AlWMoTi [P4mm, #99]
functional: PET-OMat-S (machine-learned potential)
bulk elastic modulus: 173 GPa

ordered Hf0.5Zr0.5Ag [P4mm, #99]
functional: PET-OMAD-S (machine-learned potential)
bulk elastic modulus: 116 GPa

CsClI6 [R-3m, #166]
functional: PBEsol
bulk elastic modulus: 10 GPa

Cd6S5Te [P3m1, #156]
functional: Stillinger-Weber (force field)
bulk elastic modulus: 59 GPa

Sc3In3GaN7 [R3m]
functional: PET-OMAD-S (machine-learned potential)
bulk elastic modulus: 190 GPa

CdTiTeO6 [P312]
functional: PET-OMAD-S+D3(BJ) (machine-learned potential)
bulk elastic modulus: 125 GPa

RhSc4Mg3 [P4/mmm, #123]
functional: PBEsol
bulk elastic modulus: 57 GPa

Ca2Sn2GeP [P4mm]
functional: PBEsol
bulk elastic modulus: 43 GPa

CuPtMo [P-6m2, #187]
functional: PET-OMAD-S (machine-learned potential)
bulk elastic modulus: 246 GPa

Pd2NbCd [P4/mmm, #123]
functional: PBEsol
bulk elastic modulus: 169 GPa

SnRuMg [Pmmm, #47]
functional: LDA
bulk elastic modulus: 108 GPa

Zr3Sc3Ru2Pt4 [I4/mmm]
functional: MACE-MPA-0 (machine-learned potential)
bulk elastic modulus: 151 GPa